Simulation summary

An O atom (bonded to 2 In and 2 Zn; 3.04 Å from the defect) at an O vacancy (charge +2; the missing O was bonded to 3 In; nearest metals In at 2.3 Å, In at 2.6 Å, In at 2.6 Å, Zn at 2.9 Å and In at 2.9 Å) in amorphous In-Ga-Zn-O (In:Ga:Zn = 5:1:3) was studied in LAK on r²SCAN geometries (remark: such values missed their lab check; a learned potential made the glass), where its C_Q (e²qQ/h) of ¹⁷O equals 3.13 MHz.
Within HSE06 on r²SCAN geometries, an O atom (bonded to 1 Ga and 2 Zn; 2.99 Å from the defect) at an O vacancy holding one H (charge -1; as H on metal; the missing O was bonded to 1 Ga and 3 Zn; nearest metals Zn at 2.0 Å, Ga at 2.0 Å, In at 2.1 Å, Zn at 2.8 Å and Ga at 2.9 Å) in a-InGaZnO<sub>4</sub> (cooling rate 3 K/ps) (remark: such values missed their lab check; a learned potential made the glass; metals trap two of the electrons, and in HSE06 such forms are almost never as stable as charge +1) is found to have a C_Q (e²qQ/h) of ¹⁷O of 3.85 MHz.
Within HSE06 on r²SCAN geometries, an O atom (bonded to 3 Ga; 2.48 Å from the defect) at interstitial H (charge -1; as a hydroxyl; nearest metals Ga at 2.4 Å, Ga at 2.5 Å, Ga at 2.5 Å, Ga at 2.6 Å and Ga at 2.9 Å) in Ga<sub>2</sub>O<sub>3</sub> with an amorphous structure (remark: such values missed their lab check; a learned potential made the glass; metals trap two of the electrons, and in HSE06 such forms are almost never as stable as charge +1; the sign means little, as η is near 1) is found to have a C_Q (e²qQ/h) of ¹⁷O of 4.18 MHz.
Within LAK on r²SCAN geometries, an O atom (bonded to 3 Ga; 2.94 Å from the defect) at interstitial H (charge -1; as H on metal; nearest metals Ga at 1.6 Å, Ga at 2.1 Å, Ga at 3.0 Å, Ga at 3.1 Å and Zn at 3.3 Å) in Ga-Zn-O in the amorphous phase (Ga:Zn at. ratio 5:1) (remark: such values missed their lab check; a learned potential made the glass; usually not the lowest form at this charge; includes a lasting rearrangement of the glass) is found to have a C_Q (e²qQ/h) of ¹⁷O of 5.34 MHz.
Within r²SCAN with semicore states, an O atom (bonded to 2 In, 1 Ga and 1 Zn at 1.86 to 2.35 Å) in amorphous In-Ga-Zn-O (In:Ga:Zn = 2:1:2) (defect-free quenched configuration #4) (remark: such values missed their lab check; a learned potential made the glass) is found to have a C_Q (e²qQ/h) of ¹⁷O of -1.74 MHz.
An O atom (bonded to 3 In; to 4 In without the defect; 2.99 Å from the defect) at an O vacancy holding one H (charge +1; as H on metal; the missing O was bonded to 4 In; nearest metals In at 2.2 Å, In at 2.2 Å, In at 2.4 Å, In at 2.6 Å and In at 3.6 Å) in In<sub>2</sub>O<sub>3</sub> with an amorphous structure was studied in LAK on r²SCAN geometries (remark: such values missed their lab check; a learned potential made the glass; includes a lasting rearrangement of the glass), where its C_Q (e²qQ/h) of ¹⁷O equals 5.11 MHz.
Within r2SCAN, an O atom (bonded to 3 In; 2.57 Å from the defect) at an O vacancy holding two H (charge +2; as one H on metal and a hydroxyl; the missing O was bonded to 4 In; nearest metals In at 1.9 Å, In at 2.2 Å, In at 2.3 Å, In at 2.3 Å and Zn at 3.5 Å) in In-Zn-O in the amorphous phase (In:Zn at. ratio 1:1) (remark: such values missed their lab check; a learned potential made the glass) is found to have a C_Q (e²qQ/h) of ¹⁷O of -3.39 MHz and an electric field gradient asymmetry parameter of 0.64.
Within HSE06 on r²SCAN geometries, an O atom (bonded to 1 In and 2 Zn at 1.90 to 2.06 Å) in amorphous In-Ga-Zn-O (In:Ga:Zn = 1:3:2) (defect-free quenched configuration #7) (remark: such values missed their lab check; a learned potential made the glass) is found to have a C_Q (e²qQ/h) of ¹⁷O of 5.02 MHz.
An O atom (bonded to 2 In and 2 Zn at 1.94 to 2.07 Å) in amorphous In-Ga-Zn oxide (In:Ga:Zn = 1:1:2) (defect-free, quenched sample 4) was studied in LAK on r²SCAN geometries (remark: such values missed their lab check; a learned potential made the glass), where its C_Q (e²qQ/h) of ¹⁷O equals -1.35 MHz.
Within r2SCAN, an O atom (bonded to 1 In, 1 Ga and 1 Zn; 3.64 Å from the defect) at an O vacancy holding one H (charge -1; as H on metal; the missing O was bonded to 1 In and 2 Ga; nearest metals In at 1.6 Å, Ga at 1.7 Å, Ga at 2.0 Å, Zn at 3.4 Å and In at 3.8 Å) in amorphous In-Ga-Zn-O (In:Ga:Zn = 1:2:1) (remark: such values missed their lab check; a learned potential made the glass; metals trap two of the electrons, and in HSE06 such forms are almost never as stable as charge +1) is found to have a C_Q (e²qQ/h) of ¹⁷O of -3.90 MHz and an electric field gradient asymmetry parameter of 0.75.
An O atom (bonded to 3 Ga at 1.86 to 1.93 Å) (the lower in coupling of 2 such) in In-Ga-O in the amorphous phase (In:Ga at. ratio 1:5) (defect-free quenched configuration #1) was studied in LAK on r²SCAN geometries (remark: such values missed their lab check; a learned potential made the glass), where its C_Q (e²qQ/h) of ¹⁷O equals 5.13 MHz.
Within r²SCAN with semicore states, an O atom (bonded to 1 In, 1 Ga and 1 Zn at 1.88 to 2.06 Å) in amorphous In-Ga-Zn-O (In:Ga:Zn = 1:1:4) (defect-free quenched configuration #1) (remark: such values missed their lab check; a learned potential made the glass) is found to have a C_Q (e²qQ/h) of ¹⁷O of 4.99 MHz.